Calculated properties

| Compound | Symmetry | System | Functional | Remark | Result |
|---|---|---|---|---|---|
| Ni2PtF8 | C2/m, no. 12 | - | HSE | not the ground state | computed E_gap 4.2 eV |
| YMnFeGe2 | - | (100)-cut slab, about 8 Å thick, with Re for the outermost Mn | r²SCAN | - | net magnetization 0.7 μ_B/atom |
| MnFeB2(010) surface | Amm2, no. 38 | 8.7 Å film | r²SCAN | - | surface energy per unit area 3.3 J m-2 |
| In4AlP4Sb(11-20) surface | Cm, no. 8 | 4.2 Å film | HSE | - | computed direct gap E_g,dir 2.484 eV |
| kesterite-type Cu2ZnGeTe4 | - | Cr at the Ge position (Cr_Ge), 1 in 4 | r²SCAN | - | ΔE_sub 0.1 eV |
| delta-WN | P-6m2, no. 187 | F at the N position (F_N), 25% F | r²SCAN+SOC | - | N(E) within ~0.4 eV of E_F 0.411 states/eV per atom |
| PdFeTe2(11-20) surface | P-3m1, no. 164 | 8.0 Å film | r²SCAN+rVV10 | - | N(E) within ~0.2 eV of E_F 0.727 states/eV per atom; spin polarization around the Fermi energy 29.30 %; maximum local spin moment 3.292 Bohr magnetons |
| MgCd2S3 | Cm, no. 8 | neutral S-site vacancy (V_S) (site 1 of 6), 36-atom cell, from the pure elements | HSE | doubtful: it includes the strain energy of another functional's geometry | defect formation energy 3.9 eV |
| MgPbSnS3 | P3m1 | - | GGA-PBEsol | - | stiffness matrix element C44 45.52 GPa; ν_VRH 0.285; longitudinal wave velocity of the polycrystalline aggregate 4.432 km/s; polycrystalline transverse sound velocity 2.431 km/s; elastic Debye temperature θ_D 286.2 K |
| Ba2AuGa3Ge4 | P-4m2, no. 115 | neutral Ga-site vacancy (V_Ga) (4-fold site), 30-atom cell, from the pure elements | GGA-PBEsol | doubtful | defect formation energy 0.3 eV |
| Pd4Ni(001) surface | I4/mmm, no. 139 | 9.3 Å film | GGA-PBEsol | - | surface energy per unit area 1.9 J m-2 |
| Ta5Al3 | Fmmm | - | v2-sregTM | - | N(E) within ~0.4 eV of E_F 0.505 states/eV per atom |